r2SCAN gives Ba23HgSb8(BO3)8 in P3m1 a bulk modulus of 45 GPa. r2SCAN gives Hf$_6$BiCeSi$_8$O$_{32}$ in No. 82 a bulk modulus of 213 GPa. r2SCAN predicts that Ta$_4$Hf$_4$Ba$_7$KO$_{24}$ in No. 215 has a bulk modulus of 183 GPa. r2SCAN gives Ba2CaO2F2 in I4/mmm a bulk modulus of 70 GPa.